{"compound": "Cs2K3NaH4F2", "space_group": "C2", "system": "+1.5% biaxial strain in the (001) plane, other dimensions held", "method": "DD-PBE0", "theoretical smallest valence-to-conduction band gap at the same k-point [eV]": 6.162}
{"compound": "Mg2Be2Se3Te", "space_group": "R3m", "system": "uniaxial strain ∥ [1-100]: -2%", "method": "r2SCAN", "theoretical smallest valence-to-conduction band gap at the same k-point [eV]": 1.585}
{"compound": "Ga2PdF6", "space_group": "Fm-3m", "method": "HSE06", "theoretical smallest valence-to-conduction band gap at the same k-point [eV]": 2.475}
{"compound": "V2MoO8", "space_group": "Cmm2", "system": "-1% uniaxial strain along [001]", "method": "CAM-B3LYP", "theoretical smallest valence-to-conduction band gap at the same k-point [eV]": 5.622}
{"compound": "Rb2TeO3", "space_group": "P321", "system": "(0001) plane strained biaxially by +1.5%, remaining dimensions unchanged", "method": "HSE06", "theoretical smallest valence-to-conduction band gap at the same k-point [eV]": 4.969, "strain energy [meV atom⁻¹]": 1.878, "mean in-plane stress σ∥ (positive = tensile) [GPa]": 0.817}
{"compound": "TiAgNaRb2Se4", "space_group": "C222", "system": "under 2 GPa", "method": "r2SCAN50", "theoretical smallest valence-to-conduction band gap at the same k-point [eV]": 4.731}
{"compound": "NaCsS", "space_group": "P63/mmc", "method": "DSH", "theoretical smallest valence-to-conduction band gap at the same k-point [eV]": 4.229}
{"compound": "AuBa2P", "space_group": "Fm-3m", "method": "M06-HF", "theoretical smallest valence-to-conduction band gap at the same k-point [eV]": 5.047}
{"compound": "Cs3TlF4", "space_group": "R3m", "system": "-2% biaxial strain in the (0001) plane", "method": "RS-DDH", "theoretical smallest valence-to-conduction band gap at the same k-point [eV]": 7.445}
{"compound": "Be2MgAs2", "space_group": "P-3m1", "method": "GW (G0W0@r2SCAN)", "theoretical smallest valence-to-conduction band gap at the same k-point [eV]": 3.361}
{"compound": "InYF4", "space_group": "C2/c", "method": "r2SCAN+SOC", "theoretical smallest valence-to-conduction band gap at the same k-point [eV]": 3.088}
{"compound": "AcCsSe2", "space_group": "P63/mmc", "method": "DD-r2SCANH", "theoretical smallest valence-to-conduction band gap at the same k-point [eV]": 4.268}
{"compound": "AuIn5S4Se4", "space_group": "P-42m", "method": "MS2", "theoretical smallest valence-to-conduction band gap at the same k-point [eV]": 0.516}
{"compound": "Li4KCsAsP", "space_group": "Pmm2", "system": "at the lattice parameters of CsRbLi4AsP", "method": "DD-RSH-CAM", "theoretical smallest valence-to-conduction band gap at the same k-point [eV]": 1.657}
{"compound": "AgP2", "space_group": "P21/c", "system": "(100)-plane biaxial strain: -1%", "method": "LDA", "theoretical smallest valence-to-conduction band gap at the same k-point [eV]": 0.571}
{"compound": "TaLuS4", "space_group": "C2/c", "method": "HSE06", "theoretical smallest valence-to-conduction band gap at the same k-point [eV]": 1.397, "hole effective mass (harmonic mean over directions) [m_0]": 0.397}
{"compound": "AlBN2", "space_group": "R3m", "method": "DD-RSH-CAM", "theoretical smallest valence-to-conduction band gap at the same k-point [eV]": 6.109}
{"compound": "CsRbLi4BiSb", "space_group": "Pmm2", "system": "at 2 GPa", "method": "evGW@r2SCAN", "theoretical smallest valence-to-conduction band gap at the same k-point [eV]": 1.889}
{"compound": "Be3CdTe4", "space_group": "Pmm2", "method": "PBEsol", "theoretical smallest valence-to-conduction band gap at the same k-point [eV]": 1.627}
{"compound": "CuAg3Cl4", "space_group": "I-42m", "system": "(100)-plane biaxial strain: +1.2%", "method": "HSE06", "theoretical smallest valence-to-conduction band gap at the same k-point [eV]": 2.161, "strain energy [meV atom⁻¹]": 0.333, "mean in-plane stress σ∥ (positive = tensile) [GPa]": 0.168}
{"compound": "AgRbCsSb", "space_group": "P21/m", "method": "HSE06", "theoretical smallest valence-to-conduction band gap at the same k-point [eV]": 1.704}
{"compound": "Ca4Mg2SbAsBi2", "space_group": "Cm", "method": "GW (G0W0@r2SCAN)", "theoretical smallest valence-to-conduction band gap at the same k-point [eV]": 1.681}
{"compound": "GaAgCaSe2S", "space_group": "P1", "method": "GW (G0W0@r2SCAN)", "theoretical smallest valence-to-conduction band gap at the same k-point [eV]": 2.624}
{"compound": "ZrGeO4", "space_group": "I41/amd", "method": "optB88-vdW", "theoretical smallest valence-to-conduction band gap at the same k-point [eV]": 3.777}